{"compound": "rhombohedral Al5N2As3", "space_group": "R3m, #160", "method": "r²SCAN", "remark": "without LO-TO splitting", "highest optical phonon frequency at Γ [cm^-1]": 697}
{"compound": "cubic InZnNiTi", "space_group": "F-43m, #216", "method": "GGA-PBEsol", "remark": "without LO-TO splitting", "highest optical phonon frequency at Γ [cm^-1]": 224}
{"compound": "tetragonal AgPt2Ta", "space_group": "I4/mmm, #139", "method": "PET-OMat-S (machine-learned potential)", "remark": "without LO-TO splitting", "highest optical phonon frequency at Γ [cm^-1]": 188}
{"compound": "trigonal InSiTe3", "space_group": "P-31m, #162", "system": "+1.6% biaxial strain in the (0001) plane", "method": "r2SCAN+D3(BJ)", "remark": "without LO-TO splitting", "highest optical phonon frequency at Γ [cm^-1]": 488}
{"compound": "rhombohedral ordered In0.8Ga0.2As0.2Sb0.8", "space_group": "R3m, #160", "system": "at 3 GPa", "method": "PET-OMat-S (machine-learned potential)", "remark": "without LO-TO splitting", "highest optical phonon frequency at Γ [cm^-1]": 213}
{"compound": "orthorhombic Li2GeSe3", "space_group": "Imm2, #44", "system": "+2% biaxial strain in the (001) plane, other dimensions held", "method": "HSE", "remark": "without LO-TO splitting", "highest optical phonon frequency at Γ [cm^-1]": 338}
{"compound": "rhombohedral FeBiO3", "system": "-3% biaxial strain in the (0001) plane, other dimensions held", "method": "GGA-PBEsol", "remark": "without LO-TO splitting", "highest optical phonon frequency at Γ [cm^-1]": 609, "lab value": "unstrained FeBiO3 (R3c): highest zone-centre phonon 598.84 cm⁻¹ (E mode, highest Raman-active mode)"}
{"compound": "rhombohedral BiLaMg2O6", "space_group": "R-3, #148", "method": "AM05", "remark": "without LO-TO splitting", "highest optical phonon frequency at Γ [cm^-1]": 582}
{"compound": "CuAl", "space_group": "P4/mmm", "method": "HSE", "remark": "doubtful: this method may have relaxed the cell to another structure than the given one; without LO-TO splitting", "highest optical phonon frequency at Γ [cm^-1]": 241}
{"compound": "tetragonal AuPt2Y2Ca", "space_group": "I4mm, #107", "method": "MACE-MPA-0 (machine-learned potential)", "remark": "without LO-TO splitting", "highest optical phonon frequency at Γ [cm^-1]": 189}
{"compound": "tetragonal O", "space_group": "P4_2/mnm, #136", "method": "r2SCAN+D3(BJ)", "remark": "without LO-TO splitting", "highest optical phonon frequency at Γ [cm^-1]": 1618}
{"compound": "NiCu", "space_group": "Pm-3m", "method": "PET-OMat-S (machine-learned potential)", "remark": "without LO-TO splitting", "highest optical phonon frequency at Γ [cm^-1]": 265}
{"compound": "orthorhombic Hf2PbSrO6", "space_group": "Imm2, #44", "system": "+1% uniaxial strain along [001]", "method": "r²SCAN", "remark": "without LO-TO splitting", "highest optical phonon frequency at Γ [cm^-1]": 806}
{"compound": "La2InCd", "space_group": "P4/mmm", "method": "r²SCAN", "remark": "without LO-TO splitting", "highest optical phonon frequency at Γ [cm^-1]": 102}
{"compound": "tetragonal ordered Ga0.2Al0.8P", "space_group": "I-4, #82", "method": "PET-MAD-S 1.6 (machine-learned potential)", "remark": "without LO-TO splitting", "highest optical phonon frequency at Γ [cm^-1]": 434}
{"compound": "tetragonal Ag2Al", "space_group": "I4/mmm, #139", "method": "HISS", "remark": "without LO-TO splitting", "highest optical phonon frequency at Γ [cm^-1]": 210}
{"compound": "trigonal Hg3Cd3Se5Te", "space_group": "P3m1, #156", "method": "Stillinger-Weber (force field)", "remark": "without LO-TO splitting", "highest optical phonon frequency at Γ [cm^-1]": 251}
{"compound": "CdZnIn4O8", "space_group": "R3m", "method": "PET-MAD-S 1.6 (machine-learned potential)", "remark": "without LO-TO splitting", "highest optical phonon frequency at Γ [cm^-1]": 629}
{"compound": "BaAuIn", "space_group": "P-6m2", "method": "GGA-PBEsol", "remark": "without LO-TO splitting", "highest optical phonon frequency at Γ [cm^-1]": 135}
{"compound": "cubic TiNH", "space_group": "F-43m, #216", "system": "+4.5% shear strain between [001] and [110]", "method": "PET-OMat-S (machine-learned potential)", "remark": "without LO-TO splitting", "highest optical phonon frequency at Γ [cm^-1]": 1172}
{"compound": "rhombohedral PdRaBr6", "space_group": "R-3m, #166", "method": "GGA-PBEsol", "remark": "without LO-TO splitting", "highest optical phonon frequency at Γ [cm^-1]": 236}
{"compound": "orthorhombic MoNb4Ta", "space_group": "Cmmm, #65", "system": "+1% uniaxial strain along [100]", "method": "GGA-PBEsol", "remark": "without LO-TO splitting", "highest optical phonon frequency at Γ [cm^-1]": 233}
{"compound": "rhombohedral B7N6As", "space_group": "R3m, #160", "method": "r²SCAN", "remark": "without LO-TO splitting", "highest optical phonon frequency at Γ [cm^-1]": 1279}
{"compound": "rhombohedral ordered BeMgSe1.5Te0.5", "space_group": "R3m, #160", "method": "PBEsol+D3(BJ)+U", "remark": "without LO-TO splitting", "highest optical phonon frequency at Γ [cm^-1]": 559}